Computed values

A Ga atom (bonded to 5 O; 3.17 Å from the defect) at an O vacancy (charge +2; the missing O was bonded to 2 In, 1 Ga and 1 Zn; nearest metals In at 2.3 Å, In at 2.3 Å, Zn at 2.5 Å, Ga at 2.9 Å and Ga at 3.2 Å) in amorphous InGaZnO4 was studied in r²SCAN (remark: such values missed their lab check; a learned potential made the glass), where its C_Q(⁷¹Ga) equals -14.9 MHz and its ηQ equals 0.42.